Simulation summary

Calculations on an O vacancy near the interface of amorphous Al2O3 on amorphous InGaZn4O7 (6.7 Å into the amorphous InGaZn4O7 from interface 2, at a site bonded to 1 Ga + 1 In + 1 Zn) with HISS (remark: one site in one model; a metastable level in HSE06; the same calculation in HSE06 missed its lab check) yield a +1/0 CTL referenced to the VBM of amorphous InGaZn$_{4}$O$_{7}$ of 2.17 eV. Calculations on interstitial H near the interface of amorphous HfO2 on amorphous InGaZn4O7 (6.4 Å into the amorphous InGaZn4O7 from interface 2, bonded to 1 O at charge +1, bonded to 1 Ga at charge -1) with HSE06 (remark: one site in one model; one charge is only metastable; this method missed its lab check) yield a +1/0 CTL referenced to the VBM of amorphous InGaZn$_{4}$O$_{7}$ of 5.51 eV, a depth of the (+1/0) defect level below the conduction band edge of amorphous InGaZn$_{4}$O$_{7}$ of -3.04 eV, a +1/0 CTL referenced to the VBM of amorphous HfO$_{2}$ of 5.55 eV, a depth of the (+1/0) defect level below the conduction band edge of amorphous HfO$_{2}$ of 0.01 eV, a +1/-1 CTL referenced to the VBM of amorphous InGaZn$_{4}$O$_{7}$ of 3.57 eV and a depth of the (+1/-1) defect level below the conduction band edge of amorphous InGaZn$_{4}$O$_{7}$ of -1.09 eV.